Computed values

Formula, Space group, Theory, Result
Ti2CSb, #194, SevenNet-0 (machine-learned potential), G_VRH 53.19 GPa; VRH-averaged elastic modulus E 141.5 GPa; C11 221.2 GPa; C12 125.2 GPa; C13 91.56 GPa; C33 196.1 GPa
InGaS2, Ima2, PET-MAD-S 1.6 (machine-learned potential), "G_VRH 19.12 GPa; VRH-averaged elastic modulus E 48.23 GPa; maximum zone-centre vibrational frequency of the computational cell 391.9 cm-1; Voigt-Reuss-Hill Poisson ratio ν_VRH 0.261; longitudinal wave velocity of the polycrystalline aggregate 3.736 km/s; speed of sound (shear waves, polycrystal) 2.124 km/s"
BaLaCu2Sb2 (barium lanthanum copper antimonide), #164, PET-MAD-S 1.6 (machine-learned potential), G_VRH 32.78 GPa; VRH-averaged elastic modulus E 82.51 GPa; C11 110.7 GPa; C12 41.23 GPa; C13 34.95 GPa; C33 78.15 GPa
Cs2NaAuO (cesium sodium gold oxide), #123, MACE-MPA-0 (machine-learned potential), G_VRH 8.96 GPa; VRH-averaged elastic modulus E 22.88 GPa; C11 27.50 GPa; C12 8.61 GPa; C13 9.37 GPa; C33 49.41 GPa
V2PdAgS4 (vanadium palladium silver sulfide), #164, PET-MAD-S 1.6 (machine-learned potential), G_VRH 41.76 GPa; VRH-averaged elastic modulus E 110.1 GPa; C11 163.2 GPa; C12 47.48 GPa; C13 50.25 GPa; C33 326.9 GPa
Po3TeSe8, #10, rVV10, G_VRH 14.77 GPa; VRH-averaged elastic modulus E 38.47 GPa; maximum zone-centre vibrational frequency of the computational cell 190.2 cm-1; mixing energy relative to TeSe2 and PoSe2 in the R-3m structure 1.661 meV per atom; Voigt-Reuss-Hill Poisson ratio ν_VRH 0.302
sodium tellurate, #121, GGA-PBEsol, G_VRH 5.72 GPa; VRH-averaged elastic modulus E 15.83 GPa; C11 37.77 GPa; C12 22.82 GPa; C13 20.22 GPa
LiPd2Au9 intermetallic, #164, PET-OMat-S (machine-learned potential), G_VRH 23.52 GPa; VRH-averaged elastic modulus E 66.44 GPa; C11 168.4 GPa; C12 113.3 GPa; C13 102.5 GPa; C33 168.4 GPa
ScYN2 (scandium yttrium nitride), #129, LDA, G_VRH 146.9 GPa; VRH-averaged elastic modulus E 352.7 GPa; C11 389.8 GPa; C12 104.9 GPa; C13 93.13 GPa; C33 404.9 GPa
Li2BaSrP2, Imm2, PET-OMAD-S (machine-learned potential), G_VRH 30.53 GPa; VRH-averaged elastic modulus E 73.38 GPa; maximum zone-centre vibrational frequency of the computational cell 412.5 cm-1; mixing energy relative to LiBaP and LiSrP in the P63/mmc structure 10.05 meV per atom; Voigt-Reuss-Hill Poisson ratio ν_VRH 0.202; longitudinal wave velocity of the polycrystalline aggregate 4.775 km/s
Rb2CaI3Cl, #71, SevenNet-l3i5 (machine-learned potential), "G_VRH 3.72 GPa; VRH-averaged elastic modulus E 10.15 GPa; Voigt-Reuss-Hill Poisson ratio ν_VRH 0.366; longitudinal wave velocity of the polycrystalline aggregate 2.305 km/s; speed of sound (shear waves, polycrystal) 1.060 km/s; θD from elastic constants 99.98 K"
Y2In2AlN5 (yttrium indium aluminum nitride), #166, PET-OMat-S (machine-learned potential), G_VRH 75.02 GPa; VRH-averaged elastic modulus E 194.9 GPa; C11 280.2 GPa; C12 122.8 GPa; C13 82.18 GPa; C33 322.1 GPa
IrPd5As (iridium palladium arsenide), #123, SevenNet-0 (machine-learned potential), G_VRH 47.74 GPa; VRH-averaged elastic modulus E 132.2 GPa; C11 233.7 GPa; C12 177.6 GPa; C13 167.3 GPa; C33 221.4 GPa
YInSe2 (yttrium indium selenide), #160, SevenNet-l3i5 (machine-learned potential), G_VRH 10.93 GPa; VRH-averaged elastic modulus E 29.27 GPa; C11 52.17 GPa; C12 21.51 GPa; C13 21.10 GPa; C33 42.34 GPa
Ca2OS, #166, PET-OMat-S (machine-learned potential), G_VRH 42.48 GPa; VRH-averaged elastic modulus E 106.5 GPa; C11 121.6 GPa; C12 55.60 GPa; C13 39.58 GPa; C33 135.4 GPa
TaTiW8, P-1, EAM (force field), G_VRH 130.4 GPa; VRH-averaged elastic modulus E 335.4 GPa; maximum zone-centre vibrational frequency of the computational cell 290.2 cm-1; mixing energy relative to TiW4 and TaW4 in the C2/m structure 8.083 meV per atom; Voigt-Reuss-Hill Poisson ratio ν_VRH 0.286; longitudinal wave velocity of the polycrystalline aggregate 5.000 km/s
SrMgAgSn2 intermetallic, #119, SevenNet-l3i5 (machine-learned potential), G_VRH 12.26 GPa; VRH-averaged elastic modulus E 33.37 GPa; C11 56.50 GPa; C12 26.07 GPa; C13 33.53 GPa; C33 62.59 GPa
CdGeTeO6, #149, BEEF-vdW, G_VRH 50.74 GPa; VRH-averaged elastic modulus E 132.2 GPa; C11 255.1 GPa; C12 116.1 GPa; C13 55.41 GPa
CuGa3P2S2, #115, PET-OMat-S (machine-learned potential), G_VRH 41.41 GPa; VRH-averaged elastic modulus E 104.7 GPa; C11 141.7 GPa; C12 27.57 GPa; C13 55.13 GPa; C33 108.3 GPa
Ba2SrMgS4 (barium strontium magnesium sulfide), #10, MACE-MPA-0 (machine-learned potential), "G_VRH 23.24 GPa; VRH-averaged elastic modulus E 59.89 GPa; Voigt-Reuss-Hill Poisson ratio ν_VRH 0.288; longitudinal wave velocity of the polycrystalline aggregate 4.534 km/s; speed of sound (shear waves, polycrystal) 2.472 km/s; θD from elastic constants 270.0 K"
Cu3BS4, #121, MACE-MPA-0 (machine-learned potential), G_VRH 32.27 GPa; VRH-averaged elastic modulus E 86.66 GPa; C11 117.0 GPa; C12 80.85 GPa; C13 76.61 GPa; C33 124.9 GPa
ordered In0.2Ga0.4Al0.4Sb, #119, GGA-PBEsol, G_VRH 27.71 GPa; VRH-averaged elastic modulus E 70.26 GPa; C11 92.69 GPa; C12 20.98 GPa; C13 37.79 GPa
In3BiTa4O16 (indium bismuth tantalum oxide), #1, HSE, "G_VRH 66.91 GPa; VRH-averaged elastic modulus E 176.6 GPa; maximum zone-centre vibrational frequency of the computational cell 878.1 cm-1; Voigt-Reuss-Hill Poisson ratio ν_VRH 0.320; longitudinal wave velocity of the polycrystalline aggregate 5.447 km/s; speed of sound (shear waves, polycrystal) 2.804 km/s"
Zr4Ag3In, P4/mmm, SevenNet-0 (machine-learned potential), G_VRH 25.12 GPa; VRH-averaged elastic modulus E 69.85 GPa; C11 114.9 GPa; C12 85.70 GPa; C13 110.3 GPa; C33 179.1 GPa